| Compound | System | Functional | Length of the newly formed V-O bond in the product [Å] |
|---|---|---|---|
| hydroxylated monoclinic-phase HfO₂ (1̄11), OH site density 2.3 per nm² terminal plus 2.3 per nm² bridging | reaction O-H* + VOCl3 → O-VOCl2* + HCl (first ligand exchange), periodic surface cell, 1.31 nm² | r2SCAN+rVV10 | 1.88 |